Crystal & Space group & System & Functional & Remark & E$_{vac}$ − E$_{F}$ [eV] \\
\hline
ZrTiSi4 & F222 & (110) surface, 8.5 Å film & LDA & - & 4.23 \\
CoAl2 & I4/mmm & (001) surface, 8.3 Å film & PBEsol & - & 3.38 \\
PdZnAl4 & I422 & (100) surface, 12.4 Å film & WC & - & 4.11 \\
alpha-nickel(II) sulfide (11-20) & - & 3.4 Å thick film & PBE & - & 4.90 \\
FeMn & P4/mmm & (101) surface, 7.9 Å film & PBEsol & doubtful & 5.13 \\
Hf$_{2}$Cd (001) & I4/mmm & 20.6 Å thick film & PBE & - & 4.16 \\
Zr$_{3}$Al & - & thin film exposing the (111) face, approximately 8 Å thick, with Cd on the outermost Al sites & PBE+rVV10L & - & 4.14 \\
FeVSi$_{2}$ (100) & P2$_{1}$ & 9.1 Å thick film & PBE & doubtful & 3.70 \\